Simulation summary

[r2SCAN on HSE06 geometries] 4H-silicon carbide, Cl–F complex (Cl(C)–F(i)), 4H polytype, charge -1, spin 1/2, on the hexagonal site of C, about C1 symmetry, nucleus: C with 4 Si at 1.88 to 1.90 Å, 4.4 Å from the atom with the most spin: net spin on the atom (in its Voronoi cell) = 0.016 electrons